PET-MAD-S 1.6 (machine-learned potential) run on Zn4SeTe3 (P-43m), neutral Te-on-Se antisite, 32-atom cell, from the pure elements finished: defect formation energy = 0.45 eV
HSE06 hybrid DFT run on Al3InO8Zn2 (R-3m), neutral zinc-on-aluminum antisite, 28 atoms per supercell, pure elements as reference (remark: doubtful: it includes the strain energy of another functional's geometry) finished: defect formation energy = 6.66 eV
SG4 run on Sr2LaRh (Cm), neutral La interstitial, 36-atom cell, from the pure elements (remark: doubtful: it includes the strain energy of another functional's geometry) finished: defect formation energy = 0.83 eV
HSE06 hybrid DFT run on NbSbZr (Pnma), neutral niobium vacancy, 24 atoms per supercell, pure elements as reference (remark: doubtful: it includes the strain energy of another functional's geometry) finished: defect formation energy = 1.62 eV
rVV10 run on TcCl3 (C2/m), neutral Cl vacancy (site 2 of 2), 32-atom cell, Cl-rich finished: defect formation energy = 2.86 eV
r2SCAN+rVV10 run on CrPd6Pt (P4/mmm), neutral platinum-on-palladium antisite (site 1 of 2), 32 atoms per supercell, pure elements as reference (remark: doubtful: it includes the strain energy of another functional's geometry) finished: defect formation energy = -0.17 eV
optPBE-vdW run on CaGaIr2Y (C2), neutral iridium vacancy, 35 atoms per supercell, pure elements as reference (remark: doubtful: it includes the strain energy of another functional's geometry) finished: defect formation energy = 1.82 eV
MACE-MPA-0 (machine-learned potential) run on GaIr2Zn2 (P4/mbm), neutral zinc vacancy, 30 atoms per supercell, pure elements as reference finished: defect formation energy = 1.74 eV
r2SCAN+rVV10 run on AgCl6Cs2Pb (I4/m), neutral silver-on-lead antisite, 40 atoms per supercell, pure elements as reference (remark: doubtful) finished: defect formation energy = 2.48 eV
SG4 run on Al3CuLa2 (P63/mmc), neutral aluminum vacancy, 36 atoms per supercell, pure elements as reference (remark: doubtful: it includes the strain energy of another functional's geometry) finished: defect formation energy = 2.17 eV
r2SCAN+rVV10 run on Br2CsFSn (P-1), neutral bromine vacancy (site 1 of 2), 30 atoms per supercell, pure elements as reference (remark: doubtful: it includes the strain energy of another functional's geometry) finished: defect formation energy = 3.30 eV
optB88-vdW run on Au5BiMg (P4/mmm), neutral interstitial gold, 28 atoms per supercell, pure elements as reference (remark: doubtful: it includes the strain energy of another functional's geometry) finished: defect formation energy = -0.12 eV
DFT (PBEsol) run on CrN2Nb2Ru (P4mm), neutral ruthenium-on-chromium antisite, 24 atoms per supercell, pure elements as reference finished: defect formation energy = 0.76 eV
r2SCAN+SOC run on BiPt2Sb (P-6m2), neutral antimony vacancy, 32 atoms per supercell, pure elements as reference (remark: doubtful: it includes the strain energy of another functional's geometry) finished: defect formation energy = 1.67 eV
r2SCAN+D3(BJ) run on BiSb5Te9 (P3m1), neutral tellurium vacancy (site 9 of 9), 45 atoms per supercell, pure elements as reference finished: defect formation energy = 1.74 eV
HSE06 hybrid DFT run on CGeSi (P1), neutral silicon-on-germanium antisite (site 4 of 4), 48 atoms per supercell, pure elements as reference (remark: doubtful: it includes the strain energy of another functional's geometry) finished: defect formation energy = -0.55 eV
HSE06 hybrid DFT run on CsIO6Pd (P312), neutral oxygen vacancy, 27 atoms per supercell, pure elements as reference (remark: doubtful: it includes the strain energy of another functional's geometry) finished: defect formation energy = 1.91 eV
DFT-LDA run on Y4AlS3 (Cmmm), neutral Y interstitial, 32-atom cell, from the pure elements (remark: doubtful: it includes the strain energy of another functional's geometry) finished: defect formation energy = 2.77 eV
DFT (PBEsol) run on C4Hf4Nb (I4/m), neutral carbon vacancy, 36 atoms per supercell, pure elements as reference finished: defect formation energy = 1.91 eV
DFT (PBEsol) run on Rh14CuAl (P4/mmm), neutral Al-on-Rh antisite (site 4 of 5), 32-atom cell, from the pure elements finished: defect formation energy = -2.03 eV
DFT (PBEsol) run on Al2Ga5InSb8 (P1), neutral aluminum vacancy (site 1 of 2), 32 atoms per supercell, pure elements as reference (remark: doubtful) finished: defect formation energy = 1.65 eV
DFT-LDA run on potassium hexafluoropalladate(IV) (P-3m1), neutral interstitial palladium, 27 atoms per supercell, pure elements as reference (remark: doubtful: it includes the strain energy of another functional's geometry) finished: defect formation energy = 1.67 eV
r2SCAN+rVV10 run on AlLa14Y (P4/mmm), neutral lanthanum vacancy (site 4 of 5), 32 atoms per supercell, pure elements as reference (remark: doubtful: it includes the strain energy of another functional's geometry) finished: defect formation energy = 1.62 eV
r2SCAN meta-GGA run on LaRuPd2Al4 (R-3m), neutral La vacancy, 32-atom cell, from the pure elements finished: defect formation energy = 3.60 eV